crystal & symmetry & system & functional & remark & result \\
\hline
InGaZnO4 & P2/m & vacancy of O next to a vacancy of O, with its cations ordered, on the O site with 1 Ga + 3 In neighbours at a mean 2.15 Å and the O site with 1 Ga + 3 In neighbours at a mean 2.15 Å, net spin 1 μB at charge +3 and 0 μB at charge +2 & r²SCAN & one charge is never the lowest (negative U); this method missed its lab check & transition level above valence band (+3/+2) 0.60 eV; transition level below conduction band (+3/+2) 1.19 eV \\
bare Ru(0001) substrate & - & ordered monolayer of the carboxylic acid C13H10O2 (R-COOH → RCOO* + ½ H2, R = biphenyl-4-yl), 3.17 × 10¹⁴ molecules/cm², 1 per cell & r2SCAN+rVV10 on rev-vdW-DF2 geometries & this kind of calculation missed its lab check; such changes were mostly too negative & change in work function on coating -1.52 eV \\
cyclo[CCCHCHCHCH]_ad → CCHCHCHCHC_ad on the (110) surface of Mo & - & - & harmonic transition-state theory on rev-vdW-DF2 & this method missed its lab check on barriers & log10 of the forward rate constant in s⁻¹ (200 °C) 4.4; log10 of the forward rate constant in s⁻¹ (300 °C) 5.8; log10 of the forward rate constant in s⁻¹ (400 °C) 6.8; log10 of the backward rate constant in s⁻¹ (300 °C) 1.0 \\
amorphous SiO$_2$ with 4.1 OH groups/nm² & - & surface O atom (bonded to Si, and to Ga of the adsorbate; 1.2 Å below the adsorbate-free surface's top heavy atom; one of 2 alike) beside the adsorbed product of the step O-H* + O-GaMe2* → (O)2GaMe* + CH4 (earlier: GaMe3 binds at O-H and loses Me as CH4), adsorbed at an areal density of 0.69/nm² & HSE06 ΔSCF on r2SCAN+rVV10 geometries & its lab check passed, but had no case like this; one small patch, and a learned potential made the glass; the surface is metastable, as it has a lower form; the product may have lower forms & core-level O 1s binding energy (from the vacuum level of the adsorbate-free surface, calibrated to one measured line) 537.01 eV; core-level O 1s binding-energy shift (relative to the substrate's own line) -1.16 eV \\
boron–mercury neutral-atom pair in isolation & - & lowest electronic state identified & scalar-relativistic r2SCAN & - & highest occupied orbital energy (0.2 Å apart) -5.67 eV; highest occupied orbital energy (0.25 Å apart) -5.60 eV; highest occupied orbital energy (0.3 Å apart) -5.30 eV; highest occupied orbital energy (0.35 Å apart) -5.00 eV; highest occupied orbital energy (0.4 Å apart) -4.85 eV; highest occupied orbital energy (0.45 Å apart) -4.79 eV \\
free-standing (011) slab of polar orthorhombic (Pca21) ZrO$_2$ with 12 cation layers & - & P ∥ c, 1×2 cell, 1 O²⁻ moved (P− face → P+ face) per 76 Å² & one-shot HSE06 on r2SCAN+rVV10 orbitals and geometries & not checked against measurements & surface energy (mean of both faces) 1.47 J/m2; energy relative to the bulk monoclinic (P21/c) phase 351.4 meV per cation; energy of the crystal that it was cut from relative to the bulk monoclinic (P21/c) phase 62.4 meV per cation \\
Si(100)-(2×1), with one Cl on each dimer atom & - & O atom (in C4H10AlO; bonded to C and Al) of reacted AlMe2(OiPr) (split into C4H10AlClO (with Cl from the slab, with no bond to the surface) and CH3 (on Si)), coverage 0.85 per nm² & r2SCAN on r2SCAN+rVV10 geometries & other products may be lower & Bader charge of O (ground state) -1.41 e; Bader charge of O (with the core hole, counting its charge) -0.78 e; adsorbate's gain of Bader electrons with the core hole (which overstates the charge transfer) 0.15 \\
1T-NiTe$_2$ & - & r2SCAN lattice parameters and atomic positions & LAK + Boltzmann transport with a constant mean free path & not checked against measurements; without dispersion, so weakly bound layers or chains may lie too far apart & transverse orbital magnetoresistance Δρ/ρ (averaged over three axes, with field times mean free path at 100 T nm) 1.8 %; transverse orbital magnetoresistance Δρ/ρ (averaged over three axes, with field times mean free path at 1000 T nm) 49 %; longitudinal orbital magnetoresistance Δρ/ρ (averaged over three axes, with field times mean free path at 100 T nm) 1.1 %; longitudinal orbital magnetoresistance Δρ/ρ (averaged over three axes, with field times mean free path at 1000 T nm) 30 % \\
Al(CH$_3$CH(CH$_2$)CH$_3$)3I* + ScI$_2$* → Al(CH$_3$CH(CH$_2$)CH$_3$)2I* + Sc(CH$_3$CH(CH$_2$)CH$_3$)I2* on the Al/Sc-terminated Al$_3$Sc(111) surface & - & - & optB88-vdW//rev-vdW-DF2 & the same calculation in rev-vdW-DF2 missed its lab check; an adsorbate has partly split; the saddle is only one stage's, and another may be higher; the barrier may be too low, as DFT didn't follow the whole path; DFT didn't follow the whole path & activation barrier from the separately adsorbed reactants 0.26 eV \\
8-formula-unit cell of brookite TiO$_2$ with 4 Ge substituted for Ti & - & one quasi-random realization, no residual stress & GGA-PBEsol & the same calculation in r2SCAN+rVV10 missed its lab check; these methods wrongly put other TiO2 phases below rutile; the brookite cell's phonons weren't tested & energy relative to the rutile phase 35.2 meV per formula unit \\
clean platinum (111) surface & - & tricarbonyl(trimethylenemethane)ruthenium adsorbed on a full inhibitor layer of aniline (bound by aniline → aniline*; 1.8 per nm²), cell footprint 1.67 nm² & transition-state theory on rev-vdW-DF2//r2SCAN+rVV10 & not checked against measurements; it binds more strongly between the inhibitors; rates may be too high at low temperature; with estimated vibrations & log10 of the rate constant of molecular desorption in s⁻¹ (150 °C) 12.1 \\